- Br4CrLa2O2 (P-1, No. 2): r2SCAN+U calculated least direct gap 1.83 eV
- ScPt2Ga (Cmcm): DFT-r2SCAN volume 16.6 Å³/atom
- AcAuNb2O7 (P4/mmm, No. 123): DFT-HSE06 calculated band gap 1.56 eV
- AgAl3Te5 (Cm, No. 8): DFT-HSE06 calculated band gap 1.40 eV
- Al2LaPd3 (P6mm, No. 183): DFT-r2SCAN formation energy -0.91 eV/atom
- ordered Ba0.5Sr0.5NbO3 (Fm-3m, No. 225): linear response in PBEsol electron-phonon coupling λ 0.21
- NiMnC2N2 (P3m1): the learned potential PET-OMATPES, at its own relaxed structure and not DFT's volume in a learned potential, at its own relaxed structure 10.58 Å³ per atom, formation energy in a learned potential, at its own relaxed structures 0.121 eV per atom, energy above rivals in a learned potential, at its own relaxed structures 336 meV per atom
- B10Ta2Tb3 (C2/m, No. 12), non-spin-polarized: DFT-PBE volume 10.8 Å³/atom
- F7Ga2K (I4/mmm, No. 139): DFT-r2SCAN volume 11.3 Å³/atom
- Au4Ba3F2Se4 (Fmmm, No. 69): r2SCAN+rVV10 net magnetic moment 0.00 μB/atom
- CuLi2N (P6_3/mmc, No. 194): DFT-HSE06 calculated least direct gap 1.12 eV, density 3.55 g/cm³, energy above competing phases 14 meV/atom
- BLiO2 (I-42d, No. 122): diffusion Monte Carlo on cohesion (with LDA's fixed nodes) cohesive energy by diffusion Monte Carlo 5.92 eV per atom
- CoF4 (Cmc2_1, No. 36): DFT-r2SCAN net magnetic moment 1.00 μB/atom
- Cs5GdTe4 (P-4m2): DFT-PBE formation energy -1.13 eV/atom
- Fe3O10V3 (P-1, No. 2): r2SCAN+U density 4.84 g/cm³, energy above competing phases 18 meV/atom
- CoO4Re (Cmmm, No. 65): r2SCAN+U+rVV10 formation energy -1.63 eV/atom